Simulation summary

When a Ga atom (neighbours O at 1.83, 1.85 and 1.93 Å; H at 1.57 Å; nearest metal Ga at 2.99 Å; 1.57 Å from the defect) at an O vacancy holding two H (charge 0; as two H on metals; the missing O was bonded to 2 Ga and 1 Zn; nearest metals Zn at 1.7 Å, Ga at 2.0 Å, Ga at 2.7 Å, Zn at 2.8 Å and Zn at 3.5 Å) in low-density amorphous structure of InGaZnO4 at 5.24 grams per cubic centimetre is calculated with r²SCAN (remark: not checked against measurements; a learned potential made the glass; includes a lasting rearrangement of the glass; with the core hole its sign may differ), the initial-state Ga 1s binding-energy shift (relative to its element's mean in the defect-free film) is 0.36 eV and the initial-state Ga 1s binding-energy shift (relative to the same atom without the defect) is 0.29 eV.